Compound	Space group	Case	Functional	Remark	Result
4H-SiC	P63mc	Al on Si's site next to P on Si's site, 4H polytype, charge 0, on the Si site with 4 C at 1.88 to 1.89 Å, atom: C with 1 P at 1.77 Å, 2 Si at 1.88 to 1.89 Å and 1 Al at 2.01 Å, 1.8 Å from the defect	HSE06 ΔSCF on r²SCAN geometries	such values missed their lab check	C 1s core-level shift relative to the same site in the perfect crystal 0.14 eV; C 1s core-level binding energy shift relative to the average over C sites in the perfect crystal 0.12 eV
hydroxylated α-Al2O3(0001), with 15.3 bridging OH per nm²	-	C atom (in a molecule with no bond to the surface; bonded to 3 H and C; one of 2 alike) of intact adsorbed acetylacetone (enol), coverage 0.73 per nm²	HSE06 ΔSCF on r²SCAN+rVV10 geometries	not checked against measurements	C 1s binding energy shift referenced to gas-phase 2,4-pentanedione (C bonded to 3 H and C), mean over 2 such atoms -1.22 eV
α-cristobalite SiO2(101) with 4.9 single silanols per nm²	-	C atom (in C6H17HfN2; bonded to 3 H and N; 3.9 Å above the adsorbate-free surface's top heavy atom) of the adsorbed product of the step O-Hf(NEtMe)3* + H2 → O-HfH(NEtMe)2* + HNEtMe (earlier: Hf(NEtMe)4 binds at O-H and loses NEtMe as HNEtMe), coverage 0.61 per nm²	r²SCAN ΔSCF on r²SCAN+rVV10 geometries	not checked against measurements; the product may have lower forms	core-level shift of C 1s, referenced to C bonded to 3 H and N in isolated Hf(NEtMe)4, mean of 4 such atoms -0.10 eV; initial-state component of the C 1s core-level shift (CLS) with respect to C bonded to 3 H and N in the free Hf(NEtMe)4 molecule, averaged over the 4 such atoms 0.25 eV; final-state (screening) contribution to the C 1s core-level shift relative to C bonded to 3 H and N in gaseous Hf(NEtMe)4, a mean over 4 such atoms -0.35 eV
bare monoclinic HfO2(001)	-	C atom (bonded to 3 H and Si, and to Hf of the surface) of intact adsorbed SiMe3(NHSiMe3), coverage 0.95 per nm²	r²SCAN ΔSCF on r²SCAN+rVV10 geometries	not checked against measurements; the surface is metastable, as it has a lower form; at best metastable, as a reacted form is lower; a bond of the surface opens	core-level C 1s binding-energy shift (relative to C bonded to 3 H and Si in gaseous SiMe3(NHSiMe3)) 0.96 eV; initial-state part of the C 1s shift (relative to C bonded to 3 H and Si in gaseous SiMe3(NHSiMe3)) 2.37 eV; final-state (screening) part of the C 1s shift (relative to C bonded to 3 H and Si in gaseous SiMe3(NHSiMe3)) -1.41 eV
Ru(0001), with a quarter layer of O in hcp hollows (2×2)	-	C atom (bonded to 2 H and 2 C; one of 2 alike) of intact adsorbed BuSH, coverage 0.99 per nm²	PBEsol ΔSCF on r²SCAN+rVV10 geometries	not checked against measurements; the hole is probably overscreened in this small cell	core-level C 1s binding-energy shift (relative to C bonded to 2 H and 2 C in gaseous BuSH, the lower in binding energy of 2 such, after adding the adsorbate-free surface's work function) -0.70 eV
clean Mo(110)	-	C atom (bonded to 3 C and O) of intact adsorbed tBuOH, coverage 0.89 per nm²	PBEsol ΔSCF on r²SCAN+rVV10 geometries	not checked against measurements	core-level C 1s binding-energy shift (relative to C bonded to O and 3 C in gaseous tBuOH, after adding the adsorbate-free surface's work function) -0.51 eV
SiO2 on the basal planes of 4H-SiC	-	C atom (bonded to 4 Si at 1.87 to 1.88 Å; 3.2 Å from the defect's centre; 3.8 Å into the 4H-SiC from the interface at the Si face (0001) of 4H-SiC) at a C vacancy (charge 0; 6.4 Å into the 4H-SiC from the interface at the Si face (0001) of 4H-SiC) in a stack	PBEsol ΔSCF on HSE06 geometries	atoms' shifts narrowly missed their lab check; one small model of the interface	C 1s CLS vs. the mean BE inside defect-free 4H-SiC -0.10 eV; initial-state component of the C 1s binding-energy shift, referenced to the average peak position inside pristine 4H-SiC -0.04 eV; screening contribution to the C 1s binding-energy shift, referenced to the average peak position inside the 4H-SiC without the defect -0.06 eV
bare RuAl(110)	-	C atom (bonded to H and 2 C, and to Ru of the surface; one of 3 alike) of intact adsorbed pyridine, coverage 1.00 per nm²	PBEsol ΔSCF on r²SCAN+rVV10 geometries	not checked against measurements	core-level C 1s binding-energy shift (relative to C bonded to H and 2 C in gaseous pyridine, a mean over 3 such atoms, after adding the adsorbate-free surface's work function) -1.81 eV
clean W(110)	-	C atom (in C6H18N3Ti; bonded to 3 H and N; one of 6 alike) of the adsorbed product of the step Ti(NMe2)4 → Ti(NMe2)3* + NMe2*, coverage 0.88 per nm²	PBEsol ΔSCF on r²SCAN+rVV10 geometries	not checked against measurements; the product may have lower forms	core-level C 1s binding-energy shift (relative to C bonded to 3 H and N in gaseous Ti(NMe2)4, a mean over 8 such atoms, after adding the adsorbate-free surface's work function) -0.67 eV
(0001) surface of β-Si3N4 with NH2 and NH coverages of 6.0 and 6.0 nm⁻²	-	C atom (in a molecule with no bond to the surface; bonded to 2 H and 2 C) of intact adsorbed (2,4-dimethylpentadienyl)(ethylcyclopentadienyl)ruthenium, coverage 0.67 per nm²	HSE06 ΔSCF on r²SCAN+rVV10 geometries	not checked against measurements	core-level C 1s binding-energy shift (relative to C bonded to 2 H and 2 C in gaseous Ru(EtCp)(dmpd)) -0.68 eV
Si(100)(2×1) with 0.5 ML OH and 0.5 ML H paired on each dimer, with OH confined to one side of the row	-	C atom (in a molecule with no bond to the surface; bonded to 3 H and Si; one of 6 alike) of intact adsorbed SiMe3(NHSiMe3), coverage 0.85 per nm²	PBEsol ΔSCF on r²SCAN+rVV10 geometries	not checked against measurements; the surface is metastable, as it has a lower form	core-level C 1s binding-energy shift (relative to C bonded to 3 H and Si in gaseous SiMe3(NHSiMe3)) -0.71 eV
hydroxylated hexagonal La2O3(0001) surface at a coverage of 10.0 OH nm⁻²	-	C atom (in C4H12N2Ti; bonded to 3 H and N; one of 4 alike) of the adsorbed product of the step O-H* + O-Ti(NMe2)3* → (O)2Ti(NMe2)2* + HNMe2 (earlier: Ti(NMe2)4 binds at O-H and loses NMe2 as HNMe2), coverage 0.83 per nm²	r²SCAN ΔSCF on r²SCAN+rVV10 geometries	not checked against measurements; one of several forms of this termination; the surface is metastable, as it has a lower form; the product may have lower forms; a little less sure, as it converged slowly	C 1s core-level shift referenced to C with 3 H neighbours and one N neighbour in Ti(NMe2)4 vapour, averaged over 8 such atoms -1.07 eV; final-state (screening) part of the C 1s shift (relative to C bonded to 3 H and N in gaseous Ti(NMe2)4, a mean over 8 such atoms) -0.74 eV
clean wz-ZnO(10-10) surface	-	C atom (in C2H6Ga; bonded to 3 H and Ga; one of 2 alike) of the adsorbed product of the step GaMe3 → GaMe2* + Me*, coverage 0.75 per nm²	r²SCAN ΔSCF on r²SCAN+rVV10 geometries	not checked against measurements; the product may have lower forms	shift in carbon 1s binding energy from that of carbon bonded to 3 H and Ga in trimethylgallium vapour -0.67 eV; ΔEi of the C 1s level w.r.t. C bonded to 3 H and Ga in gaseous GaMe3 0.68 eV; final-state (screening) contribution to the C 1s core-level shift relative to C bonded to 3 H and Ga in gaseous GaMe3 -1.35 eV
bare NiSi(010), in the setting Pnma, whose b is the shortest axis	-	C atom (bonded to 3 H and N; C-N 1.48 Å; one of 2 alike) of intact adsorbed Ta(NMe2)5, coverage 0.44 per nm²	PBEsol ΔSCF on r²SCAN+rVV10 geometries	not checked against measurements; the thin slab distorts; the surface is metastable, as it has a lower form; at best metastable, as a reacted form is lower	C 1s XPS chemical shift vs. C bonded to 3 H and N in gas-phase Ta[N(CH3)2]5 (adsorbate-free surface work function added) -0.40 eV
bare Ge(100) in the p(2×2) buckled-dimer reconstruction	-	C atom (bonded to H and 2 C; one of 2 alike) of intact adsorbed thiophene, coverage 0.78 per nm²	HSE06 ΔSCF on r²SCAN+rVV10 geometries	not checked against measurements; less sure, as electrons probably drifted into a level that the hole pulls down	core-level C 1s binding-energy shift (relative to C bonded to H and 2 C in gaseous thiophene) -1.51 eV